{"compound": "Ru₂Si₂Yb", "space_group": "I4/mmm", "method": "DFT-r2SCAN", "color coordinate L*": 74, "redness (a*)": -3, "CIELAB b*": 6, "chroma C*": 7}
{"compound": "Al₈Zn", "space_group": "I4/mmm", "method": "DFT-r2SCAN", "color coordinate L*": 95, "redness (a*)": -2, "CIELAB b*": -1, "chroma C*": 2}
{"compound": "Ta5GaSi2", "space_group": "I4/mcm", "method": "DFT-r2SCAN", "color coordinate L*": 76, "redness (a*)": 1, "CIELAB b*": 4, "chroma C*": 4}
{"compound": "LaRuSn2", "space_group": "Cmcm", "method": "DFT-r2SCAN", "color coordinate L*": 76, "redness (a*)": -1, "CIELAB b*": 3, "chroma C*": 3}
{"compound": "La21Mn8C12Sb7", "space_group": "Fm-3m", "method": "DFT-r2SCAN", "color coordinate L*": 69, "redness (a*)": -2, "CIELAB b*": 1, "chroma C*": 2}
{"compound": "AlTaY", "space_group": "P4/nmm", "method": "DFT-r2SCAN", "color coordinate L*": 76, "redness (a*)": -1, "CIELAB b*": 7, "chroma C*": 7}
{"compound": "Ag₂Au₃Zn₂", "space_group": "C2/m", "method": "DFT-r2SCAN", "color coordinate L*": 91, "redness (a*)": 0.00, "CIELAB b*": 13, "chroma C*": 13}
{"compound": "Pd₄Ti₅V", "space_group": "P4/mmm", "method": "DFT-r2SCAN", "color coordinate L*": 77, "redness (a*)": 3, "CIELAB b*": 6, "chroma C*": 6}
{"compound": "BiInS₂", "space_group": "P2", "method": "r2SCAN+rVV10", "color coordinate L*": 66, "redness (a*)": 2, "CIELAB b*": 4, "chroma C*": 5}
{"compound": "Ag₄MgY₅", "space_group": "P4/mmm", "method": "DFT-r2SCAN", "color coordinate L*": 74, "redness (a*)": 3, "CIELAB b*": 6, "chroma C*": 7}
{"compound": "As₄SbY₅", "space_group": "I4/m", "method": "r2SCAN+rVV10", "color coordinate L*": 67, "redness (a*)": 1, "CIELAB b*": 0.00, "chroma C*": 1}
{"compound": "EuZn2Ge2", "space_group": "I4/mmm", "method": "DFT-r2SCAN", "color coordinate L*": 77, "redness (a*)": 2, "CIELAB b*": -2, "chroma C*": 3}